Simulation summary

| crystal | space group | case | theory | surface energy γ [J/m^2] |
|---|---|---|---|---|
| (001) KInGe₂O₆ surface | C2/c | film 10.9 angstroms in thickness | r²SCAN | 1.1 |
| (100) ordered Ga₀.₆Al₀.₄P surface | C2 | film 12.9 angstroms in thickness | HSE | 1.4 |